- InGaAl3Sb5 (Imm2), (010)-oriented surface, d_slab = 6.6 Å: r2SCAN VBM depth below vacuum 4.92 eV